| Compound | Symmetry | Theory | Remark | Highest optical phonon frequency at Γ [1/cm] |
|---|---|---|---|---|
| In3AlN3Sb | Pmm2, no. 25 | PET-OMat-S (machine-learned potential) | without LO-TO splitting | 569 |